S2SiY3 in #71; r²SCAN+rVV10; formation energy -1.91 eV/atom
W7Mo5 in Cmmm; r²SCAN; formation energy 0.00 eV/atom